We ran r2SCAN on an O atom (bonded to 2 In and 1 Ga; 2.97 Å from the defect) at interstitial H (charge -1; as H on metal; nearest metals Ga at 1.7 Å, In at 2.1 Å, Ga at 2.5 Å, Ga at 3.1 Å and Ga at 3.4 Å) in amorphous In-Ga oxide (In:Ga = 1:2) (remark: not checked against measurements; a learned potential made the glass; usually not the lowest form at this charge; without the cell's charged background, about 0.2 eV higher per unit of positive charge; with the core hole its sign may differ) and found that its initial-state contribution to the O 1s binding energy shift from the average over O atoms in the defect-free film is 0.15 eV and its change in the atom's initial-state O 1s binding energy on introducing the defect is 0.11 eV.
When an O atom (bonded to 1 Ga and 3 Zn; 2.62 Å from the defect) at an O vacancy holding one H (charge +1; as H on metal; the missing O was bonded to 1 Ga and 3 Zn; nearest metals Zn at 1.7 Å, Zn at 2.0 Å, Ga at 2.1 Å, Zn at 2.9 Å and Ga at 3.4 Å) in amorphous gallium zinc oxide with an atomic Ga:Zn ratio of 1:1 is calculated with r2SCAN (remark: not checked against measurements; a learned potential made the glass; without the cell's charged background, about 0.2 eV higher per unit of positive charge; with the core hole its sign may differ), the initial-state contribution to the O 1s binding energy shift from the average over O atoms in the defect-free film is 0.56 eV and the change in the atom's initial-state O 1s binding energy on introducing the defect is 0.34 eV.
We ran r2SCAN on an O atom (bonded to 3 Ga; 2.68 Å from the defect) at an O vacancy holding one H (charge +1; as H on metal; the missing O was bonded to 1 In and 2 Ga; nearest metals Ga at 1.6 Å, In at 2.3 Å, Ga at 2.7 Å, Ga at 2.9 Å and Ga at 3.2 Å) in amorphous indium gallium oxide with an atomic In:Ga ratio of 1:5 (remark: not checked against measurements; a learned potential made the glass; includes a lasting rearrangement of the glass; without the cell's charged background, about 0.2 eV higher per unit of positive charge; with the core hole its sign may differ) and found that its initial-state contribution to the O 1s binding energy shift from the average over O atoms in the defect-free film is 0.73 eV and its change in the atom's initial-state O 1s binding energy on introducing the defect is 0.06 eV.
We ran r2SCAN on an O atom (bonded to 3 Ga; 2.53 Å from the defect) at an O vacancy holding one H (charge -1; as H on metal; the missing O was bonded to 3 Ga; nearest metals Ga at 1.6 Å, Ga at 1.9 Å, Ga at 2.1 Å, Ga at 3.2 Å and Ga at 3.4 Å) in amorphous Ga2O3 (remark: not checked against measurements; a learned potential made the glass; metals trap two of the electrons; without the cell's charged background, about 0.2 eV higher per unit of positive charge; with the core hole its sign may differ) and found that its initial-state contribution to the O 1s binding energy shift from the average over O atoms in the defect-free film is 0.23 eV and its change in the atom's initial-state O 1s binding energy on introducing the defect is -0.04 eV.
When an O atom (bonded to 3 In; 1.54 Å from the defect) at an O vacancy (charge +2; the missing O was bonded to 3 In; nearest metals In at 1.8 Å, In at 2.1 Å, In at 2.5 Å, In at 3.3 Å and Ga at 3.3 Å) in amorphous indium gallium oxide with an atomic In:Ga ratio of 2:1 is calculated with r2SCAN (remark: not checked against measurements; a learned potential made the glass; includes a lasting rearrangement of the glass; without the cell's charged background, about 0.2 eV higher per unit of positive charge; with the core hole its sign may differ), the initial-state contribution to the O 1s binding energy shift from the average over O atoms in the defect-free film is -0.17 eV and the change in the atom's initial-state O 1s binding energy on introducing the defect is 0.46 eV.
We ran r2SCAN on an O atom (bonded to 2 Ga and 1 Zn; 2.58 Å from the defect) at an O vacancy (charge +2; the missing O was bonded to 1 In, 1 Ga and 2 Zn; nearest metals Zn at 2.2 Å, Zn at 2.4 Å, Ga at 2.5 Å, In at 2.6 Å and Ga at 3.5 Å) in amorphous InGaZnO4 (a-InGaZnO4) (remark: not checked against measurements; a learned potential made the glass; without the cell's charged background, about 0.2 eV higher per unit of positive charge; with the core hole its sign may differ) and found that its initial-state contribution to the O 1s binding energy shift from the average over O atoms in the defect-free film is 0.08 eV and its change in the atom's initial-state O 1s binding energy on introducing the defect is 0.09 eV.
When an O atom (neighbours Ga at 1.93 Å (which has 4 O), Ga at 1.93 Å (4 O), Zn at 1.99 Å (4 O), Zn at 2.16 Å (4 O); 1.76 Å from the defect) at an O vacancy (charge +2; the missing O was bonded to 1 In, 1 Ga and 2 Zn; nearest metals Ga at 2.0 Å, Zn at 2.1 Å, Zn at 2.5 Å, In at 2.7 Å and Ga at 3.5 Å) in amorphous InGaZnO_x (In/Ga/Zn molar ratio 1/3/2) is calculated with r2SCAN (remark: not checked against measurements; a learned potential made the glass; includes a lasting rearrangement of the glass; without the cell's charged background, about 0.2 eV higher per unit of positive charge; with the core hole its sign may differ), the initial-state contribution to the O 1s binding energy shift from the average over O atoms in the defect-free film is 1.05 eV and the change in the atom's initial-state O 1s binding energy on introducing the defect is 1.49 eV.
When an O atom (bonded to 1 In and 3 Zn; 2.62 Å from the defect) at interstitial H (charge -1; as H on metal; nearest metals In at 1.8 Å, Zn at 1.8 Å, Zn at 2.8 Å, Zn at 2.9 Å and Zn at 3.0 Å) in amorphous indium zinc oxide with an atomic In:Zn ratio of 1:5 is calculated with r2SCAN (remark: not checked against measurements; a learned potential made the glass; usually not the lowest form at this charge; without the cell's charged background, about 0.2 eV higher per unit of positive charge; with the core hole its sign may differ), the initial-state contribution to the O 1s binding energy shift from the average over O atoms in the defect-free film is -0.51 eV and the change in the atom's initial-state O 1s binding energy on introducing the defect is -0.48 eV.